DFT results

1. α-cristobalite SiO2(101) surface with 4.9 single silanol groups per nm², band of the Si-O stretch of OH bonded to Si (mixed with the motion of the slab's own bonds; bend of OH bonded to Si; the higher in wavenumber of 2 such; 6 modes per cell) at the reacting site before the step O-MoOCl3* + NH3 → O-MoOCl2(NH2)* + HCl (earlier: MoOCl4 binds at O-H and loses Cl as HCl), cell area 1.6 nm²: r²SCAN+rVV10 average length of the bonds undergoing the stretching vibration 1.622 Å, bond-parallel Cartesian force constant k_∥ between the two bonded atoms 27.7 eV/Å², contribution of the assigned motion to the band 56 %